When the reaction Si(OH)(OtBu)3 → C12H27O4Si* + H* (by O-H scission; Si(OH)(OtBu)3 = tris(tert-butoxy)(hydroxy)silane) at a full inhibitor layer of (dimethylamino)trimethylsilane (bound by SiMe3(NMe2) → SiC5H14N* + ½ H2; 1.9 per nm²), less one molecule per cell, on clean ruthenium (0001) surface (1.57 nm² supercell, gas pressure 10 Pa) is calculated with transition-state theory on rev-vdW-DF2//r2SCAN+rVV10 (remark: not checked against measurements; an unconfirmed saddle; with estimated vibrations), the log10 of the rate constant of the reaction from the adsorbed state in s⁻¹ (250 °C) is 12.7, the log10 of the reverse rate constant in s⁻¹ (250 °C) is 10.4 and the log10 of the reaction probability per collision (250 °C) is -0.1. We ran transition-state theory on ωB97M-V//r2SCAN+rVV10 on the reaction C3H9Si* + HNMe2 → C5H15NSi + H* (HNMe2 = dimethylamine) at a full inhibitor layer of (dimethylamino)trimethylsilane (bound by SiMe3(NMe2) + H* → SiC3H9* + C2H7N; 0.7 per nm²) on methylated amorphous SiO₂ as a model for SiOCH, with 2.8 Si–CH₃ nm⁻² and 1.4 OH nm⁻² (1.45 nm² supercell, gas pressure 10 Pa) (remark: r2SCAN+rVV10 missed its lab check on layers' densities and losses; one patch of a glass that a learned potential made; the slab may have a lower form) and found that its Arrhenius activation energy of desorption of the gaseous product (250 °C) is 0.66 eV and its log10 of the rate constant of desorption of the gaseous product in s⁻¹ (250 °C) is 11.8. When H2 adsorbed on amorphous Ta2O5 with 4.7 OH per nm², carrying the product of O-H* + Ru(acac)2(CO)2 → O-Ru(acac)(CO)2* + Hacac (1.27 nm² supercell) is calculated with ωB97M-V//r2SCAN+rVV10 (remark: not checked against measurements; one patch of a glass that a learned potential made; the precursor's own reaction is doubtful; the reference surface relaxed to a lower form; the slab has a lower form), the molecular adsorption energy (negative if bound) is -0.10 eV. When the reaction [C2H5S]* + MoCl5 → Cl* + [C2H5S]MoCl4* at a full inhibitor layer of diethyl sulfide (bound by Et2S → C2H5S* + C2H5*; 2.2 per nm²) on bare TiN(100) (1.78 nm² cell, gas at 10 Pa) is calculated with transition-state theory on rev-vdW-DF2//r2SCAN+rVV10 (remark: not checked against measurements; from a constrained structure, not a true saddle; in the adsorbed product the ligand only bridges to the surface; no saddle was found; other bonds change too; the product can fall back, so it assumes a further step that takes 1 s; the separated products may be too high; with estimated vibrations), the log10 of the net rate per site in s⁻¹, ignoring competing reactions (250 °C) is -1.2, the log10 of the net rate per site in s⁻¹, ignoring competing reactions (400 °C) is -0.9 and the log10 of the net rate per site in s⁻¹, ignoring competing reactions (550 °C) is -0.8. When the reaction Hf(NMe2)4 → HfC6H18N3* + C2H6N* (Hf(NMe2)4 = tetrakis(dimethylamido)hafnium) at a full inhibitor layer of aniline (bound by aniline → C6H6N* + ½ H2; 3.9 per nm²), less one molecule per cell, on (2×1)-O/Mo(110) with 1/2 ML of O at 3-fold sites (1.82 nm² supercell) is calculated with rev-vdW-DF2//r2SCAN+rVV10 (remark: not checked against measurements; from a constrained structure, not a true saddle; the inhibitors move aside, over an unknown barrier; the top may be a constrained point on the way into the layer), the transition-state energy (relative to the separated reactants) is 1.27 eV. We ran transition-state theory on r2SCAN+rVV10 on the reaction Hf(NMe2)4 → Hf(NMe2)3* + NMe2* (Hf(NMe2)4 = tetrakis(dimethylamido)hafnium) at a full inhibitor layer of aniline (bound by aniline → C6H6N* + ½ H2; 3.0 per nm²) on bare Rh(111) (0.99 nm² cell, gas at 10 Pa) (remark: not checked against measurements; an unconfirmed saddle; r2SCAN+rVV10's magnetism here may be an artefact; the inhibitors move aside, over an unknown barrier; with estimated vibrations) and found that its log10 of the prefactor of the reaction from the adsorbed state in s⁻¹ (250 °C) is 8.5 and its log10 of the rate constant of the reaction from the adsorbed state in s⁻¹ (250 °C) is -5.2. We ran ωB97M-V//r2SCAN+rVV10 on the reaction Ru(dmpd)2 → Ru(dmpd)* + dmpd* (Ru(dmpd)2 = bis(2,4-dimethylpentadienyl)ruthenium) on amorphous Al2O3 with 7.2 OH per nm² (2.22 nm² cell) (remark: r2SCAN+rVV10 missed its lab check on barriers; a higher saddle may lie on the way; an approximate top, which may be no true saddle; one patch of a glass that a learned potential made; other bonds change too; the slab has a lower form) and found that its activation barrier (from the adsorbed state) is 2.83 eV and its transition-state energy (relative to the separated reactants) is 1.59 eV. When butanethiol adsorbed on hydroxylated monoclinic HfO₂(-111) slab with a terminal OH density of 2.3 nm⁻² and a bridging OH density of 2.3 nm⁻² (1.31 nm² supercell, gas pressure 10 Pa) is calculated with transition-state theory on rev-vdW-DF2//r2SCAN+rVV10 (remark: not checked against measurements), the log10 of the equilibrium fractional coverage by the intact molecule, ignoring reactions (250 °C) is -4.3. We ran transition-state theory on optB88-vdW//r2SCAN+rVV10 on tetrakis(dimethylamido)hafnium adsorbed on a full inhibitor layer of phenylphosphonic acid (bound by PhPO3H2 → PC6H6O3* + ½ H2; 2.0 per nm²) on clean tungsten (110) surface (1.48 nm² supercell) (remark: not checked against measurements; with estimated vibrations) and found that its Arrhenius activation energy of molecular desorption (250 °C) is 1.01 eV, its log10 of the rate constant of molecular desorption in s⁻¹ (150 °C) is 7.1, its log10 of the rate constant of molecular desorption in s⁻¹ (250 °C) is 9.4 and its log10 of the rate constant of molecular desorption in s⁻¹ (350 °C) is 10.9. When an inhibitor layer of butanethiol (bound by BuSH → C4H9S* + ½ H2) on clean tantalum (110) surface (in-plane cell area 1.23 nm², areal density of 0.8 molecules/nm²) is calculated with r2SCAN+rVV10, the mean length of the S-Ta bonds to the surface is 2.58 Å, the mean Bader charge of a molecule's largest adsorbed fragment is -0.82 e and the change in the cell's dipole moment from the uninhibited surface (positive if its positive end points outward) is 0.56 e Å. We ran optB88-vdW//r2SCAN+rVV10 on the reaction Ru(tmm)(CO)3 → Ru(tmm)(CO)2* + CO* (Ru(tmm)(CO)3 = tricarbonyl(trimethylenemethane)ruthenium) at a full inhibitor layer of (dimethylamino)trimethylsilane (bound by SiMe3(NMe2) → SiC5H14N* + ½ H2; 1.9 per nm²) on clean copper (110) surface (1.08 nm² supercell) (remark: not checked against measurements) and found that its reaction energy (from the separated reactants to the adsorbed products) is 0.28 eV. When the reaction C6H11O* + H* → C6H12O at a full inhibitor layer of 3-hexyne (bound by hexyne + H* → C6H11*; 2.7 per nm²) on amorphous WO₃, OH coverage 4.1 nm⁻² (native WOx model) (1.46 nm² supercell) is calculated with transition-state theory on optB88-vdW//r2SCAN+rVV10 (remark: r2SCAN+rVV10 missed its lab check on layers' densities and losses; one patch of a glass that a learned potential made), the Arrhenius activation energy of the forward reaction (250 °C) is 1.64 eV, the log10 of the rate constant of the forward reaction in s⁻¹ (250 °C) is -3.2, the log10 of the reverse rate constant in s⁻¹ (250 °C) is 1.5, the Arrhenius activation energy of desorption of the gaseous product (250 °C) is 1.63 eV and the log10 of the rate constant of desorption of the gaseous product in s⁻¹ (250 °C) is 3.6.